[r²SCAN] rhombohedral ordered Sn0.5Ge0.5S0.25Te0.75 (space group R3m), +1.5% (0001) biaxial strain (remark: without LO-TO splitting): ω_max(Γ) = 204 cm⁻¹